DFT results

| crystal | method | remark | reaction energy relative to isolated adsorbed species, without coadsorbate interactions [eV] |
|---|---|---|---|
| CNH$_{2}$* → NH$_{2}$* + C* on θ-CuAl$_{2}$(101) (Al/Cu termination) | optB88-vdW//rev-vdW-DF2 | not checked against measurements; the surface itself rearranges | -0.82 |